Simulation summary

crystal; symmetry; case; method; remark; result
hexagonal Hf (hafnium); P6₃/mmc; La diffusion by exchange with a vacancy, on the Hf sublattice, in a pair with one Hf vacancy; r2SCAN; not checked against measurements; "3D migration barrier 1.29 eV; peak energy of the highest impurity–vacancy exchange step, measured from the most strongly bound impurity–vacancy pair 0.12 eV; vacancy–solute binding energy, positive for attraction 0.62 eV"
encounter complex in the gas-phase protolytic reaction of Pt(CH₃)(OH)(CO)₂ with H₂O yielding Pt(OH)₂(CO)₂ and CH₄; -; spin-zero state; ωB97X-D3(BJ); -; "entropy minus the summed entropies of the isolated reactants, all at 1 bar and 298 K -126.6 J/(mol K); net Hirshfeld charge on the first reactant moiety 0.09 e"
an O vacancy near the interface of amorphous HfO2 on monolayer WSe2; -; 2.0 Å into the amorphous HfO2 from interface 1, at a site bonded to 3 Hf; HSE06+D3(BJ); "one site in one model; a metastable level; this method missed its lab check; includes rebonding"; "vertical 0 → +1 transition level above the valence band maximum of monolayer WSe₂ 0.66 eV; Franck-Condon relaxation energy in charge state +1 after the vertical transition from 0 0.94 eV; ΔQ (+1/0) 8.5 amu^½ Å"
stibnite antimony sulfide; -; Ruᵢ; DD-RSH-CAM; "a lower state may be missing; less sure for a partly filled d or f shell; this method missed its lab check"; "transition level ε(3+/2+) measured from the VBM 0.47 eV; transition level ε(3+/2+) measured down from the CBM 1.34 eV; transition level ε(2+/2−) measured from the VBM 1.26 eV; transition level ε(2+/2−) measured down from the CBM 0.55 eV; transition level ε(2−/4−) measured from the VBM 1.43 eV; transition level ε(2−/4−) measured down from the CBM 0.38 eV"
amorphous Ga-Zn oxide (Ga:Zn = 1:5); -; "O atom (bonded to 4 Zn; 3.79 Å from the defect) at interstitial H (charge -1; as a hydroxyl; nearest metals Zn at 2.3 Å, Zn at 2.5 Å, Zn at 2.8 Å, Zn at 3.0 Å and Zn at 3.4 Å)"; r2SCAN; "not checked against measurements; a learned potential made the glass; metals trap two of the electrons, and in HSE06 such forms are almost never as stable as charge +1; includes a lasting rearrangement of the glass; without the cell's charged background, about 0.2 eV higher per unit of positive charge; with the core hole its sign may differ"; "initial-state O 1s binding energy relative to the average for oxygen in the defect-free film -0.25 eV; initial-state oxygen 1s core-electron binding energy minus that of the same atom without the defect -0.15 eV"
the reaction Ir(MeCp)(cod)* + O* → Ir(cyclo[CH2CH2CHCHCH2CHCHCH])(MeCp)* + OH* on Ir(100); -; cod: 1,5-cyclooctadiene; optB88-vdW//rev-vdW-DF2; "this method puts whole depositions too far uphill; an adsorbate's ring lies on the surface, and has nearly left its metal; close to its periodic image, so may depend on the cell's size"; reaction energy at infinite separation of the adsorbed species -3.18 eV
amorphous In-Ga-Zn oxide (In:Ga:Zn = 3:1:1); -; O atom (bonded to 2 In and 2 Ga at 1.85 to 2.45 Å), defect-free, quenched sample 5; LAK on r2SCAN geometries; "such values missed their lab check; a learned potential made the glass; the sign means little, as η is near 1"; ¹⁷O QCC (C_Q) -2.75 MHz
Ga₂O₃ in the amorphous phase; -; "Ga atom (bonded to 5 O; to 4 O without the defect; 3.78 Å from the defect) at an O vacancy holding two H (charge 0; as two H on metals; the missing O was bonded to 3 Ga; nearest metals Ga at 1.6 Å, Ga at 2.0 Å, Ga at 2.1 Å, Ga at 3.0 Å and Ga at 3.6 Å)"; HSE06 on r2SCAN geometries; "such values missed their lab check; a learned potential made the glass"; ⁷¹Ga QCC (C_Q) -18.5 MHz
unpassivated germanium (100) in the p(2×2) tilted-dimer structure; -; N atom (bonded to H and 2 C) of intact adsorbed pyrrole, adsorbed at an areal density of 0.78/nm²; r2SCAN on r2SCAN+rVV10 geometries; -; N Bader charge (ground state) -1.34 e
transition state for diffusion of O into the Mo/Si-terminated tetragonal MoSi2(110) surface; -; most weakly held atom of an adsorbed O layer, 5.6 atoms per nm² (3 per cell), remainder left on the surface, between the shallow (≤ 2.15 Å) and deeper (2.15–4.3 Å) minima, both lowest-energy sites; rev-vdW-DF2; -; "perpendicular height of oxygen measured from the outermost atoms of the clean surface -2.97 angstrom; O–Si nearest-neighbour distance 1.84 angstrom; O–Mo nearest-neighbour distance 2.04 angstrom; distance d_O–O to the nearest neighbouring O of the overlayer 4.54 angstrom; net charge on oxygen (Bader partitioning) -1.65 e"
orthorhombic HfO₂ (hafnia); Pca2₁; Al_Hf, net spin moment: 1 μB for charge 0, 0 μB for charge -1; r2SCAN; the same atoms are lower as another defect; "ΔQ (0/-1) 2.92 amu^½ Å; largest shift in atomic position between the relaxed 0 and -1 charge states 0.18 angstrom"
monoclinic ZrO2; P21/c; Ge on Zr's site next to Ge on Zr's site, charge +1, spin 1/2, about Ci symmetry, nucleus: O with 1 Ge at 1.85 Å and 2 Zr at 2.26 to 2.73 Å, with the most spin, mean of 2 alike; HSE06; -; "¹⁷O A-tensor eigenvalue of smallest magnitude -13.4 MHz; ¹⁷O A-tensor eigenvalue of intermediate magnitude -15.0 MHz; oxygen-17 hyperfine interaction tensor eigenvalue farthest from zero -250 MHz; core correction A_1c to the ¹⁷O Fermi-contact hyperfine coupling 67.9 MHz"
one Sc atom on substrate-free graphene with a V_6 hole (one C6 ring removed) and one F attached to each of its 6 rim atoms; -; -; rev-vdW-DF2 on r2SCAN+rVV10 geometries; "the same calculation in r2SCAN+rVV10 missed its lab check; a lower state that displaces an atom of the sheet isn't counted"; "E_ads at the most favorable site, referenced to the isolated atom, positive for binding 2.23 eV; most favourable site energy, adatom on the perfect sheet taken as zero -0.68 eV"
Nb_2 on TiN(111):NH, with NH in all sites of the next N layer; -; lowest-energy isomer identified, without surface reaction; PBEsol; "the same calculation in r2SCAN+rVV10 missed its lab check; rests on an intact structure that is metastable against reacting with the surface; an idealized termination"; "energy gain per atom on clustering of isolated adatoms (positive if clustering is favourable) 0.15 eV; energy to remove one atom from the cluster as an isolated adatom 0.30 eV; excess energy per atom relative to the bulk metal 1.80 eV"
2nd intermediate of water cleaving the Si–Ge bond of SiH₂(GeH₃)–GeH₃ (cluster model, SiGe) in aqueous solution; -; "6 further explicit waters, in pure water, associative path; at this point: with the bond broken and a new group on the center"; B3LYP-D4/C-PCM; -; "r(Si–Ge_leaving) 4.303 angstrom; internuclear separation R(Si–O) of the new bond 1.678 angstrom; angle θ between the newly formed bond and the bond to the leaving group (LG) 41 degrees"
amorphous In-Zn oxide (In:Zn = 2:1); -; "In atom (neighbours O at 2.08, 2.14, 2.14, 2.19, 2.26 and 2.33 Å; nearest metal Zn at 3.04 Å; 3.87 Å from the defect) at an O vacancy with one H 3.1 Å away (charge 0; as H on metal; the missing O was bonded to 3 In and 1 Zn; the metals nearest to the vacant site are In at 1.8 Å, In at 2.2 Å, In at 2.2 Å, In at 3.4 Å and In at 3.5 Å)"; HSE06 on r2SCAN geometries; "a learned potential made the glass; the structure isn't a minimum in HSE06; this form is never the stable one in HSE06"; "s-projected atomic spin population (PAW sphere) -0.001 electrons; α minus β p-electron population in the atom's PAW sphere -0.001 electrons; on-site d spin population (PAW sphere) 0.000 electrons"
tetragonal Ru₂Al₃; I4/mmm; Hf_Ru; r2SCAN; not checked against measurements; solution energy of Hf relative to bulk Hf and bulk Ru 1.51 eV
rutile stannic oxide; -; As_O, μ_i = μ_i(pure element) for every species; HSE06; "an unsure finite-size correction; not checked against measurements"; "formation energy (E_F = E_g/2) 3.16 eV; lowest-formation-energy charge state at midgap 5 e; defect formation energy at the valence band maximum (q = +5) -3.99 eV"
amorphous In-Ga-Zn oxide (In:Ga:Zn = 1:2:1); -; "Ga atom (bonded to 4 O; to 5 O without the defect; 2.13 Å from the defect) at an O vacancy (charge +2; the missing O was bonded to 2 In, 1 Ga and 1 Zn; nearest metals Ga at 2.1 Å, In at 2.3 Å, Zn at 2.6 Å, In at 3.1 Å and Zn at 3.3 Å)"; r2SCAN; "not checked against measurements; a learned potential made the glass; without the cell's charged background, about 0.2 eV higher per unit of positive charge; with the core hole its sign may differ"; "initial-state Ga 1s binding energy relative to the average for gallium in the defect-free film -0.08 eV; initial-state gallium 1s core-electron binding energy minus that of the same atom without the defect 0.19 eV"
2H-aluminum nitride; -; nearest-neighbor Hᵢ–Ti_Al pair, charge -1, spin 1/2, about Cs symmetry, nucleus: Al with 4 N at 1.83 to 1.91 Å, 3.17 Å from the atom with the most spin, mean of 2 alike; HSE06; -; "spin-up minus spin-down electron count in the atom's Voronoi cell 0.005 electrons; s-projected spin magnetization within the atom's PAW sphere 0.003 electrons; net p-electron spin within the atom's projector augmented-wave sphere 0.003 electrons"
Si vacancy near the relaxed Si₀.₂₅Ge₀.₇₅(001)/SiO₂ interface; -; site in the amorphous SiO₂ film, 0.2 Å off interface 1, bonds to 2 oxygen and 2 silicon; HISS; "one site in one model; a metastable level in HSE06; the defect moves or rebonds away from this site; includes a wider rearrangement of the stack; the same calculation in HSE06 missed its lab check"; Fermi level position above the Si₀.₂₅Ge₀.₇₅ VBM where the stable charge state changes between 0 and -1 0.94 eV
GeS₂ glass; -; one CH4 molecule, at one cell's bottleneck, in a ring of 12 Ge and 12 S atoms, centred 2.61 Å from the nearest atom of the undisturbed glass, closest contact H to S 2.55 Å, at the transition state; r2SCAN+rVV10; a learned potential made the glass; "overall charge on the molecule by Bader partitioning -0.02 e; maximum intramolecular bond length d_max 1.093 angstrom; maximum displacement magnitude among the glass matrix atoms 0.56 angstrom; strain energy stored in the glass 0.25 eV"
the reaction NiCp(NO)* → Ni(NO)* + (Cp)* on Ni/Si-terminated NiSi(111) precovered with 2.6 Si per nm²; -; 1.16 nm² cell; harmonic transition-state theory on rev-vdW-DF2; "this method missed its lab check on clean surfaces' barriers; an adsorbed state may be short-lived; the path may rise further; only an estimate, as no saddle converged; may be too fast, as any rise to the separated fragments isn't counted"; "log10 k_fwd (s⁻¹) at 200 °C 3.3; log10 k_fwd (s⁻¹) at 300 °C 5.0; log10 k_fwd (s⁻¹) at 400 °C 6.3"
Mo((CH₃)₃CN)2(N(CH₃)₂)2* dissociating to Mo((CH₃)₃CN)2(N(CH₃)₂)* + N(CH₃)₂* on Mo(321) with θ(Si) = 5.4 nm⁻²; -; lateral cell area: 1.67 nm²; optB88-vdW//rev-vdW-DF2; the same calculation in rev-vdW-DF2 missed its lab check on clean surfaces' barriers; "reaction barrier measured from the adsorbed reactant 0.08 eV; transition-state energy referenced to the vapour-phase reactant -2.85 eV; ΔE_a,app (covered − clean), with gas-phase reference states 1.53 eV"
amorphous multicomponent oxide with In, Ga and Zn cations in a mole ratio of 2:1:3; -; "O atom (bonded to 1 In, 1 Ga and 2 Zn; 2.72 Å from the defect) at an O vacancy (charge +2; the missing O was bonded to 3 In and 1 Zn; nearest metals In at 2.2 Å, Zn at 2.4 Å, In at 2.4 Å, In at 2.5 Å and Zn at 2.8 Å)"; HSE06 on r2SCAN geometries; "such values missed their lab check; a learned potential made the glass; the sign means little, as η is near 1"; ¹⁷O QCC (C_Q) -2.93 MHz
gaseous V(NtBu)Cl3⁻; -; doublet, anion of: (tert-butylimido)trichlorovanadium; ωB97X-D3(BJ); -; "internuclear separation R(V–N) 1.615 angstrom; V–Cl distance (center to ligand) 2.279 angstrom; smallest ∠(Cl–V–Cl) 101 degrees; largest Cl–V–Cl bond angle 115 degrees; minimum bond angle θ(Cl–V–N) 103 degrees; maximum bond angle θ(Cl-V-N) 116 degrees"
α-aluminum oxide; -; Ruᵢ, charge 0, spin 1, about S6 symmetry, nucleus: O with 4 Al at 1.86 to 1.98 Å, 4.68 Å from the atom with the most spin, mean of 6 alike; HSE06; the ground state is unsure; "a_iso(¹⁷O) -1.62 MHz; axial component of the ¹⁷O hyperfine tensor, (A∥ − A_iso)/2 -0.23 MHz; nuclear quadrupole coupling constant of ¹⁷O 2.33 MHz; quadrupole asymmetry parameter 0.62; spin-up minus spin-down electron count in the atom's Voronoi cell 0.002 electrons; net p-electron spin within the atom's projector augmented-wave sphere 0.001 electrons"
Al(C₂H₅)₃ adsorbed on the CH₂CHCH₂-precovered (2.9 nm⁻²), Al/Ir-terminated IrAl(110) surface; -; lateral cell area: 1.02 nm²; rev-vdW-DF2; "this method missed its lab check on clean surfaces; an adsorbed state may be short-lived; it may split as it lands"; adsorption energy E_ads (negative = bound) -1.00 eV
interstitial H near the interface of Al2O3 on cation-terminated In0.5Ga0.5As(001); -; 4.3 Å into the In0.5Ga0.5As from interface 1, the upper cation-terminated (001) face of In0.5Ga0.5As against Al2O3, bonded to 1 As at charge +1, bonded to 1 Ga at charge -1, Fermi level at the VBM of In0.5Ga0.5As, against H2 molecules; HSE06; "one site in one model; its depth differs with its charge; not checked against measurements"; formation energy, charge state +1 0.64 eV
amorphous multicomponent oxide with In, Ga and Zn cations in a mole ratio of 1:3:6; -; "O atom (bonded to 1 Ga and 2 Zn; 2.85 Å from the defect) (the higher in shift of 2 such) at interstitial H (charge -1; as H on metal; nearest metals Zn at 1.6 Å, Zn at 1.9 Å, Zn at 2.7 Å, Ga at 2.9 Å and Zn at 3.3 Å)"; r2SCAN; "not checked against measurements; a learned potential made the glass; usually not the lowest form at this charge; includes a lasting rearrangement of the glass; without the cell's charged background, about 0.2 eV higher per unit of positive charge; with the core hole its sign may differ"; "initial-state O 1s binding energy relative to the average for oxygen in the defect-free film -0.31 eV; initial-state oxygen 1s core-electron binding energy minus that of the same atom without the defect -0.19 eV"
α-germanium monoselenide; -; Mnᵢ; r2SCAN+rVV10; this charge state isn't settled; "net atomic charge of Mn from Bader analysis, defect charge state +2 1.09 e; net atomic charge of Mn from Bader analysis, defect charge state 0 1.00 e; net atomic charge of Mn from Bader analysis, defect charge state -1 0.96 e"
near-interfacial O vacancy in the Al₂O₃/InP(001) heterostructure (In-terminated substrate); -; 0.1 Å into the amorphous Al2O3 from interface 1, the upper cation-terminated (001) face of InP against Al2O3, total charge 0, reaction: the O vacancy + H2 → 2 H on its cations; RPBE + transition-state theory with a kT/h prefactor; "one path at one site in one model; the products have a lower arrangement; not checked against measurements"; "zero-point-corrected log10 of the reverse reaction rate in s⁻¹ at 125 °C 1.8; zero-point-corrected log10 of the reverse reaction rate in s⁻¹ at 400 °C 6.6"